When Fe_Mo at the 1/2⟨111⟩ edge dislocation in cubic Mo (space group Im3̄m) (b = 1/2⟨111⟩, ξ ∥ ⟨112⟩, (110) glide plane, defect repeated periodically every 7.7 Å along the line) is calculated with DFT (PBEsol) (remark: the same calculation in r2SCAN missed its lab check in other metals), the dislocation binding energy Eb (Eb > 0 means attraction) is 1.14 eV.
We ran HSE06 ΔSCF on r2SCAN geometries on an In atom (neighbours O at 2.10, 2.13, 2.14, 2.15 and 2.17 Å; nearest metal In at 3.19 Å) in a-InGaZnO₄ model prepared by cooling at 270 K/ps (pristine structure from quench run 1) (remark: not checked against measurements; a learned potential made the glass) and found that its indium 3d core-level binding energy minus its mean value in the film without defects is -0.01 eV.
We ran DFT (PBEsol) on polar orthorhombic (Pca21) ZrO2 with Ce on 12.5% of the cation sites ((001) film at -2% biaxial strain, one quasi-random Zr28Ce4O64 cell, single domain, axis 1 the long one and 3 along the polarization as counted from fluorite) (remark: not checked against measurements) and found that its d33,eff of a clamped film along the film normal is -2.33 pm/V.
We ran harmonic transition-state theory on r2SCAN+rVV10//rev-vdW-DF2 on the reaction Ti(CH3CH(CH3)O)3(NH)* + H* → Ti(CH3CH(CH3)O)2(NH)* + CH3CH(CH3)OH* on N/Ti-terminated TiN(100) (remark: the same calculation in rev-vdW-DF2 missed its lab check on barriers; the saddle is only one stage's, and another may be higher; DFT didn't follow the whole path) and found that its log10 of the forward rate constant in s⁻¹ at 200 °C, per site at unit coverages is -5.8, its log10 of the forward rate constant in s⁻¹ at 300 °C, per site at unit coverages is -2.4, its log10 of the forward rate constant in s⁻¹ at 400 °C, per site at unit coverages is -0.1 and its base-10 logarithm of the per-site reverse rate constant in s⁻¹ at 300 °C and unit coverages is 10.3.
When bis(cyclopentadienyl)cobalt adsorbed on Ru (0001), bare (simulation cell cross-section 1.01 nm²) is calculated with RPBE//r2SCAN+rVV10 (remark: not checked against measurements), the non-dissociative adsorption energy (negative if bound) is 0.03 eV.
We ran HSE06 hybrid DFT on an interstitial iron atom (Feᵢ) in monoclinic HfO₂ (charge -1, spin 1/2, about C1 symmetry, nucleus: O with 1 Fe at 2.02 Å and 3 Hf at 2.11 to 2.15 Å, 2.02 Å from the atom with the most spin) and found that its site-projected net spin of p character (PAW sphere) is 0.013 electrons.
When substitutional S on the P site at the (111) intrinsic stacking fault in cubic GaP (space group F4̄3m) (+1 charge state, referenced to the corresponding bulk site on the energetically favored side of the polar fault) is calculated with HSE06 on r2SCAN geometries (VASP) (remark: not checked against measurements; uncertain by about 0.005 eV from the potential step across the fault), the relative energy of the site in a hexagonally stacked layer 0.4 Å from the fault centre towards the anion-terminated face is -0.011 eV and the site energy at 2.8 Å from the fault center toward the cation face (hexagonal stacking) is -0.011 eV.
We ran r2SCAN meta-GGA on the vacancy-silicon pair (VO–SiHf) in hafnon (HfSiO₄) (charge +2, Cs symmetry, local vibrational mode: the 4th highest of 5, mostly of atoms other than the defect's Si, in a phonon gap) and found that its proportion of the vibrational mode's kinetic energy carried by an O neighbour 1.83 Å away from the Si of the defect (3rd greatest share of 3 such neighbours) is 0.04 and its fraction of the mode's kinetic energy on a nearby Si atom (4th largest contribution among 4 such atoms) is 0.03.
When chd adsorbed on Rh(111) precovered with 1.9 acac per nm² (1.57 nm² cell, acac: acetylacetonate, chd: 1,3-cyclohexadiene) is calculated with rev-vdW-DF2, the q_Bader(ads) is -0.06 e, the work function shift upon adsorption is -0.24 eV and the upper end of the adsorbate's harmonic vibrational spectrum is 3087 1/cm.
We ran transition-state theory on rev-vdW-DF2//r2SCAN+rVV10 on the reaction O-H* + Si(nBu)(OH)3 → O-Si(nBu)(OH)2* + H2O (Si(nBu)(OH)3 = butyltrihydroxysilane) on methylated a-SiO₂ slab modeling SiOCH, bearing 2.8 Si-CH₃ groups and 1.4 OH groups per nm² (lateral cell area 1.45 nm², under 10 Pa of gas) (remark: this method missed its lab check on sticking probabilities; one patch of a glass that a learned potential made; the slab may have a lower form; with estimated vibrations) and found that its common logarithm of the net per-site reaction rate in s⁻¹ at 150 °C, competition from other reactions ignored is -7.2, its common logarithm of the net per-site reaction rate in s⁻¹ at 250 °C, competition from other reactions ignored is -6.4, its common logarithm of the net per-site reaction rate in s⁻¹ at 350 °C, competition from other reactions ignored is -5.9 and its common logarithm of the net per-site reaction rate in s⁻¹ at 450 °C, competition from other reactions ignored is -5.5.
When slip by 1/3[1̄21̄0] on the (101̄0) plane in hexagonal AlN (space group P6₃mc) (interplanar spacing 1.79 Å at the slip plane, free-electron concentration 10×10²⁰ cm⁻³) is calculated with LDA on r2SCAN geometries (remark: not checked against measurements), the γ_usf with in-plane atomic positions held fixed and relaxation along the plane normal is 2470 mJ/m².
We ran harmonic transition-state theory on RPBE//rev-vdW-DF2 on the elementary step CCN* → C2* + N* at the Ni/Si-terminated (111) surface of NiSi and found that its decadic logarithm of the forward rate coefficient in s⁻¹ at 200 °C is -3.6, its decadic logarithm of the forward rate coefficient in s⁻¹ at 300 °C is -0.6, its decadic logarithm of the forward rate coefficient in s⁻¹ at 400 °C is 1.6 and its base-10 logarithm of the per-site reverse rate constant in s⁻¹ at 300 °C and unit coverages is 1.1.
When subsurface interstitial O under the Al-terminated γ-TiAl(110) surface (indices of the four-atom cell, the most weakly bound atom of an adsorbed layer of 4.4 O atoms/nm² (3 per cell), with the others left on the surface, most stable site up to 2.15 Å deep) is calculated with rev-vdW-DF2 (remark: this method missed its lab check on pure metals), the energy relative to the adsorbed state O* is 0.50 eV.
When the reaction N-H* + HfCp(NMe2)3 → N-Hf(C5H5)(NMe2)2* + HNMe2 (HfCp(NMe2)3 = (cyclopentadienyl)tris(dimethylamido)hafnium) at a full inhibitor layer of butanal (bound by butanal → C4H8O*; 0.9 per nm²) on non-crystalline Si₃N₄ with 4.3 surface NH₂ and 4.3 surface NH per square nanometer (lateral cell area 1.16 nm², under 10 Pa of gas) is calculated with transition-state theory on rev-vdW-DF2//r2SCAN+rVV10 (remark: not checked against measurements; its edge-sharing tetrahedra may be unusually reactive; one patch of a glass that a learned potential made; the slab has a lower form; with estimated vibrations), the common logarithm of the net per-site reaction rate in s⁻¹ at 150 °C, competition from other reactions ignored is -1.9, the common logarithm of the net per-site reaction rate in s⁻¹ at 250 °C, competition from other reactions ignored is -2.4 and the common logarithm of the net per-site reaction rate in s⁻¹ at 350 °C, competition from other reactions ignored is -2.7.
When the reaction Ge2H6(g) + Cl* → GeH3* + GeH3Cl(g) (exchange with a surface group; the two bonds swap partners) at a surface Ge atom next to Ge on Cl/Si(001)-(2×1) (periodic surface cell, 2.36 nm²) is calculated with ωB97M-V//r2SCAN+rVV10 (remark: not checked against measurements), the activation barrier relative to the adsorbed state is 2.15 eV, the ETS relative to separated reactants is 1.87 eV and the reverse activation energy from the adsorbed products is 2.36 eV.
When orthorhombic Al₄NiLu (space group Cmcm) (r2SCAN cell and atomic positions, with b > c > a) is calculated with r2SCAN + Boltzmann transport with a constant mean free path (remark: this method missed its lab check; so anisotropic that a polycrystal's value can lie far from the mean), the apparent carrier conc. n_Hall at 295 K (from magnitude of avg. RH) is 2.87 ×10²² cm⁻³ and the μH/λ at 295 K (mean free path λ in nm) is 1.32 cm²/(V s).